Calculated properties

| Crystal | Space group | Functional | ε(0) |
|---|---|---|---|
| Sr3Ga2As4 | C2/c | r2SCANh | 16.7 |
| Cu$_2$SiSe$_2$S | No. 36 | B3LYP | 9.8 |
| Ag$_2$CdSiSeS$_3$ | No. 8 | r2SCAN+rVV10 | 9.2 |
| Ca$_5$V$_3$O$_{13}$ | No. 176 | r2SCAN, with HSE06's ε∞ | 10.1 |